Formula & Symmetry & Case & Functional & Remark & Result \\
\hline
bond scission step AlI3* → AlI2* + I* on the Al/Sc-terminated (111) facet of Al3Sc at an initial coverage of 8.6 Cl* per nm² & - & 1.16 nm² cell & optB88-vdW//rev-vdW-DF2 & the same calculation in rev-vdW-DF2 missed its lab check on clean surfaces' barriers; the saddle has no imaginary mode on a rigid slab & energy barrier for the surface reaction from the adsorbed initial state 1.03 eV \\
P substituting for Cu at the coincidence interface of Al-terminated θ-CuAl2(001) with Ta-terminated WC-type TaN(0001) & - & one solute atom per 1.08 nm², matched at 3:15 surface cells, rotated by 15°, TaN strained by 0.1% and -3.7% & r²SCAN & not checked against measurements; an idealized interface, with no sites tried inside the TaN; the fracture surfaces are metastable; a lower, rearranged form isn't counted; may depend strongly on the coverage; the host has moments that may be an artifact; the conductor would break within itself first & substitutional-solute segregation energy to the CuAl2 fracture surface from bulk CuAl2 (negative for favorable segregation) -1.79 eV \\
In-Ga-Zn oxide (amorphous, 1:1:4 metal atomic ratio) & - & Zn atom (bonded to 4 O; 3.41 Å from the defect) at interstitial H (charge -1; as H on metal; nearest metals Zn at 1.6 Å, Zn at 1.8 Å, Zn at 2.7 Å, Zn at 3.0 Å and Ga at 3.1 Å) & r²SCAN & not checked against measurements; a learned potential made the glass; usually not the lowest form at this charge; without the cell's charged background, about 0.2 eV higher per unit of positive charge; with the core hole its sign may differ & initial-state Zn 1s core-level binding energy shift relative to the Zn average in the defect-free film -0.17 eV; ΔE_B(Zn 1s, initial state) with respect to the same site in the defect-free cell 0.02 eV \\
Si(OH)3-Si(SiH3)2GeH3 as a SiGe cluster model, Si-Si bond oxidized by CH3CO3H(aq) & - & 3 further explicit waters, etchant at 1 mol/L, multistep oxidation & ωB97M-V/SMD//B3LYP-D4 & this method missed its lab check & E_elec(RC) rel. to isolated reactants -54.5 kJ mol⁻¹; electronic energy of the first transition structure (Si–O formation accompanied by H transfer) measured from the reactants at infinite separation 4.7 kJ mol⁻¹; relative electronic energy of the first intermediate (adduct, separated reactants = 0) -12.7 kJ mol⁻¹; E_el(TS2, H transfer) − E_el(separated reactants) -12.0 kJ mol⁻¹; ΔE_elec of INT2 (adduct) vs. separated reactants -29.1 kJ mol⁻¹; electronic energy of the third transition state relative to the separated reactants (Si-O forms, Si-Si breaks, O-O breaks and H transfer) -1.9 kJ/mol \\
Ru(CH3)Cl3* → RuCl3* + CH3* on Al/Ru-terminated RuAl(110) & - & - & rev-vdW-DF2 & this method puts whole depositions too far uphill & reaction energy for separately adsorbed reactants and products 0.43 eV \\
silicon & - & nearest-neighbor Se_Si–Zn_Si pair, in its lowest form at each charge & DD-r2SCAN & - & relaxation volume (charge state +1, electron reservoir at the VBM) 6.7 Å3; charge-state +1 relaxation volume, Fermi level pinned to the conduction band edge 4.0 Å3; (dE_f/dε_∥)_min over orientations, (001) biaxial strain, tension positive, q = +1, E_F = E_VBM -85 meV/%; max. slope of formation energy vs. (001) biaxial tensile strain across orientational variants of the defect, q = +1, E_F = VBM -36 meV/%; strain derivative of the defect formation energy for uniaxial stress along [110] (tensile strain positive), charge state +1, E_F at the VBM, minimum over defect orientations -57 meV/%; max. dE_f/dε over orientations (uniaxial stress ∥ [110], tensile ε > 0, q = +1, E_F = E_VBM) 8 meV/% \\
HfZrO4 & Pc & Rh on Hf's site, net spin 2 μB at charge +1 and 1 μB at charge 0 & HSE & - & ε(+/0) − E_v 1.11 eV; E_c − ε(+/0) 4.51 eV \\
quartz (silica) & P3221, no. 154 & Hg_Si center, charge -1, spin 1/2, about C2 symmetry, nucleus: Hg with 4 O at 1.98 to 2.20 Å, part of the defect and with the most spin & PBEsol on HSE06 geometries & the isotropic part lacks core polarization & isotropic ¹⁹⁹Hg hyperfine coupling a 1065 MHz; anisotropic ¹⁹⁹Hg hyperfine constant b (A∥ = a + 2b) 89.0 MHz \\
adsorbed SiH2CH3 on tetragonal MoSi2(112) (Si termination, 6.5 Br/nm² preadsorbed) & - & 1.24 nm² cell & rev-vdW-DF2 & the surface itself rearranges; the layer rearranges into a higher form than its reference, and a lower one may exist; the layer has a lower arrangement that the search missed & nearest-neighbor distance from adsorbate Si to surface Si 2.37 Å; C–H bond distance in the adsorbate 1.10 Å; C–Si bond distance in the adsorbate 1.88 Å; maximum Si–H bond distance in the adsorbate 1.50 Å \\
In-Ga-O in the amorphous phase (In:Ga at. ratio 2:1) & - & Ga atom (bonded to 5 O at 1.86 to 2.09 Å), defect-free, quenched sample 6 & r2SCAN with semicore states & such values missed their lab check; a learned potential made the glass; the sign means little, as η is near 1 & ⁷¹Ga C_Q -11.9 MHz \\
B at a subsurface interstitial site of the Ni-terminated δ-phase Ni2Si(100) surface & - & axes b < a < c, 1.9 B atoms/nm², most stable site 2.15 to 4.3 Å deep & rev-vdW-DF2 & this method missed its lab check on pure metals; a host atom moved far off its site; metastable, as a structure with a displaced host atom lies lower & energy relative to adsorbed B 1.09 eV \\
Mo(110)/w-Al0.67Sc0.33N(0001)/Mo(110) capacitor in short circuit & - & 8 cation planes thick, ordered alloy with zigzag chains of the rarer cation, bcc Mo strained to fit the film, abrupt single-domain model, with 1/3 H added for each outermost cation at its top interface & PBEsol with a finer k-mesh on r2SCAN+rVV10 geometries & not checked against measurements & ΔE (P_up state minus P_down state) -0.33 J m-2 \\
tetragonal germanium dioxide & - & nearest-neighbor F_O–N_O pair, charge 0, C2v symmetry, local vibrational mode: the 2nd highest of 2 & RPBE at r2SCAN's lattice & its lab check passed, but had no case like this; may lie within the host's longitudinal optical band & harm. freq. 891 cm-1 \\
In-Ga-O in the amorphous phase (In:Ga at. ratio 1:2) & - & O atom (bonded to 2 In and 1 Ga; 3.40 Å from the defect) at interstitial H (charge +1; as a hydroxyl; nearest metals Ga at 2.4 Å, Ga at 2.5 Å, In at 3.0 Å, Ga at 3.2 Å and Ga at 3.3 Å) & r²SCAN & such values missed their lab check; a learned potential made the glass; includes a lasting rearrangement of the glass & oxygen-17 quadrupolar coupling C_Q -4.45 MHz; EFG tensor asymmetry 0.86 \\
zinc telluride & - & nearest-neighbor V_Te–H_i pair, charge +1, C2v symmetry, local vibrational mode: the highest of 4 found about its light atoms, an asymmetric Zn-H-Zn stretch & HSE06 at r2SCAN's lattice & rough, as the stretch pulls hard on its neighbours & harmonic vibrational frequency (64-site supercell, single k-point) 1097 cm-1 \\
purple plague & Fm-3m, no. 225 & V_Al–S complex, S next to 4 Au and 6 Al, including the vacancy's formation, S taken from S2 gas, removed Al referred to the pure element & PBEsol on rescaled r2SCAN geometries & not checked against measurements & solution energy E_sol excluding zero-point energy 0.72 eV; solution energy E_sol with r²SCAN ZPE 0.73 eV \\